DFT results

At the WC level, Ga-site Ge (site 1 of 3) in Ca₃Ga₅ (space group P2₁/m, no. 11) (1 in 20) (remark: doubtful: it includes the strain energy of another functional's geometry) shows a substitution energy of -0.35 eV. According to r2SCAN+D4, S substituting for F (site 1 of 3) in MgAu2F8 (space group C2/m) (1 in 24) has a net spin moment of the cell of 1 μB and a largest spin moment on one atom of 0.605 μB. According to HSE06 hybrid DFT, Ti-site vanadium in D022 TiAl₃ (1 in 9) has a density of states within about 0.4 eV of the Fermi level of 0.325 states/eV per atom. According to r2SCAN meta-GGA, the Y₂Pt(0 0 1) surface (space group Pnma, no. 62) (13.1 Å film) has a work function of 2.81 eV. According to DFT (PBEsol), the Rb₂RuCl₅Br(1 0 0) surface (space group I4mm, no. 107) (7.0 Å film) has a work function of 5.79 eV. At the optB88-vdW level, neutral interstitial C in Ba₄CaSn₃O₁₂ (space group Im-3m, no. 229) (40-atom cell, from the pure elements) (remark: doubtful: it includes the strain energy of another functional's geometry) shows a defect formation energy of -3.79 eV. According to r2SCAN+SOC, Sc₄SnSe₂S (space group Imma, no. 74) (remark: doubtful: it includes the strain energy of another functional's geometry) has an energy of mixing from Sc4SnSe3 and Sc4SnS3 in the Cmmm structure of 18.72 meV/atom. At the N12 level, the AgCuAl₂Te₄(1 0 0) surface (space group I-42m, no. 121) (6.1 Å film) (remark: doubtful: it includes the strain energy of another functional's geometry) shows a surface energy of 0.60 J/m2. According to CHGNet 0.3.0 (machine-learned potential), the TiRh₃(1 1 1) surface (space group Pm-3m, no. 221) (11.0 Å film) has a surface energy of 1.33 J/m2. At the HSE06 hybrid DFT level, a neutral Pt vacancy (site 3 of 3) in Pt₅In (space group C2/m, no. 12) (36-atom cell, In-rich) (remark: doubtful: it includes the strain energy of another functional's geometry) shows a defect formation energy of 0.22 eV. At the HSE06 hybrid DFT level, the (11-20) surface of KPtO6I (space group P312) (7.8 Å film) shows an ionization energy of 7.12 eV. At the HSE06 hybrid DFT level, the RhCu(0 0 1) surface (space group I4₁/amd, no. 141) (11.1 Å film) (remark: doubtful: it includes the strain energy of another functional's geometry) shows a surface energy of 2.13 J/m2. According to HISS+SOC, Cd₃S₂Te (space group Fdd2, no. 43) has a theoretical smallest direct gap of 1.890 eV. According to r2SCAN+rVV10, ScTiPd₆ (space group P4/mmm, no. 123) (remark: doubtful) has a density of states within about 0.4 eV of the Fermi level of 0.531 states/eV per atom. At the SevenNet-l3i5 (machine-learned potential) level, Zr2Co2Al (space group Immm) shows a lowest optical phonon at the zone centre (negative if imaginary) of 90.73 cm⁻¹. At the rVV10 level, a sheet of ordered W₀.₇₅Mo₀.₂₅STe (space group Cm, no. 8) (1 layer) shows a cleavage energy of 0.39 J/m2. At the DFT (PBEsol) level, V₅Al₂ (space group C2/m, no. 12) (remark: without LO-TO splitting) shows a top optical phonon of 371 cm-1. At the DFT (PBEsol) level, the VNiSi(1 0 0) surface (space group Pnma, no. 62) (5.9 Å film) shows a work function of 4.39 eV. At the WC level, Ag4TeSe2S3 (space group C2/m) (remark: doubtful: the cell and its end members may not have kept one structure) shows an energy of mixing from Ag4TeSe5 and Ag4TeS5 in the I4/m structure of 3.960 meV/atom. At the PET-OMat-S (machine-learned potential) level, ordered Mg₀.₅Zn₀.₂₅Cd₀.₂₅Te₀.₂₅Se₀.₇₅ (space group Cm, no. 8) shows an elastic Debye temperature of 210.6 K. According to SCAN+rVV10, SrSnTeO6 (space group P312) (remark: doubtful: it includes the strain energy of another functional's geometry) has an energy of formation of -2.05 eV/atom. At the r2SCAN meta-GGA level, the (110) surface of CoAgAl2 (space group Fm-3m) (8.5 Å film) shows a work function of 4.70 eV. At the HSE06 hybrid DFT level, the GeSc₂Te₄(1 0 0) surface (space group I-4m2, no. 119) (8.7 Å film) shows a theoretical band gap of 1.17 eV. At the sX-LDA level, a sheet of Hf3Zr2S4Se6 (space group Cm) (1 layer) shows a theoretical band gap of 1.04 eV. According to HSE06 hybrid DFT, AcCuF₆ (space group R-3m, no. 166) has a theoretical band gap of 3.50 eV. According to HSE06 hybrid DFT, Sr₂Mn₃As₂O₂ (space group I4/mmm, no. 139) has a theoretical band gap of 0.00 eV. According to r2SCAN meta-GGA, the Ga₂BN₃(1 0 0) surface (space group Imm2, no. 44) (8.8 Å film) has a theoretical band gap of 2.28 eV. At the LDA (VWN) level, a sheet of AgSb₂Te₄ (space group R-3m, no. 166) (2 layers) shows a theoretical band gap of 0.00 eV. According to PET-OMAD-S (machine-learned potential), Pb4STe3 (space group C2/m) has a volume of 31.4 Å³/atom. At the WC level, the (010) surface of CdZn4S2Te3 (space group Cm) (6.2 Å film) shows an electron affinity of 3.43 eV. According to DFT-LDA, neutral interstitial Nb in NaBaNb₂O₆ (space group Cmmm, no. 65) (30-atom cell, from the pure elements) (remark: doubtful: it includes the strain energy of another functional's geometry) has a defect formation energy of 2.38 eV. According to HSE06 hybrid DFT, Te-site Cl (next to 4 Cd) in ordered Cd₀.₆Hg₀.₄Te (space group Cm, no. 8) (1 in 15) has a theoretical widest gap near the Fermi level of 0.529 eV and a theoretical gap between filled and empty levels of 0.000 eV.